First-principles data

compound & symmetry & system & functional & result \\
\hline
PdPtSi$_{2}$ & #26 & neutral palladium-on-silicon antisite (next to 4 Pd, 2 Pt and 2 Si), 32-atom host supercell & GGA-PBE & DOS within ~0.4 eV of E$_{F}$ 0.244 states/eV per atom \\
Nb$_{2}$Ta$_{4}$CN$_{2}$ & #1 & - & GGA-PBE & DOS within ~0.4 eV of E$_{F}$ 0.322 states/eV per atom \\
Mo6MnFeAl4 & I4mm & - & revTPSS & DOS within ~0.4 eV of E$_{F}$ 0.694 states/eV per atom; spin polarisation of the electronic states near the Fermi level 1.53 %; highest spin magnetic moment among all atomic sites 1.254 μB \\
omega-WB$_{2}$ & - & substitutional molybdenum on the tungsten site, 1 out of 16 & r²SCAN & DOS within ~0.4 eV of E$_{F}$ 0.260 states/eV per atom \\